{"formula": "MgCu4Sn-type Ni4LaMg", "case": "neutral missing Mg atom, relative to the pure elements, supercell of 24 atoms", "xc": "PET-OMat-S (machine-learned potential)", "formation enthalpy [eV]": 0.70}
{"formula": "ordered GaTe0.375Se0.125S0.5", "sg": "P1, No. 1", "case": "neutral native Te interstitial, relative to the pure elements, supercell of 32 atoms", "xc": "rVV10", "formation enthalpy [eV]": 1.96}
{"formula": "In8Co", "sg": "P31m, No. 157", "case": "neutral missing In atom (next to 1 Co and 8 In), in the indium-rich limit, using a cell of 27 atoms", "xc": "r2SCAN+rVV10", "formation enthalpy [eV]": 0.74}
{"formula": "Ga6N5As", "sg": "Cm, No. 8", "case": "neutral O in an interstitial position, relative to the pure elements, supercell of 24 atoms", "xc": "PBEsol+D3(BJ)", "remark": "doubtful: it includes the strain energy of another functional's geometry", "formation enthalpy [eV]": -0.24}
{"formula": "SnGe11", "sg": "C222", "case": "neutral Sn-on-Ge antisite (site 5 of 5), 24-atom cell, Sn-rich", "xc": "HSE06 hybrid DFT", "remark": "doubtful: it includes the strain energy of another functional's geometry", "formation enthalpy [eV]": 0.32}
{"formula": "magnesium carbonate (MgCO3)", "sg": "P321, No. 150", "case": "neutral native C interstitial, relative to the pure elements, supercell of 45 atoms", "xc": "MACE-MPA-0 (machine-learned potential)", "remark": "doubtful: the cell isn't fully relaxed", "formation enthalpy [eV]": 4.73}
{"formula": "AlSCl", "sg": "P21/m", "case": "neutral S-on-Cl antisite, 48-atom cell, from the pure elements", "xc": "rVV10", "formation enthalpy [eV]": 2.65}
{"formula": "Nb2Ta3TiC3", "sg": "P3m1, No. 156", "case": "neutral missing C atom (site 1 of 3), relative to the pure elements, supercell of 36 atoms", "xc": "MS-PBEl", "remark": "doubtful: it includes the strain energy of another functional's geometry", "formation enthalpy [eV]": 2.98}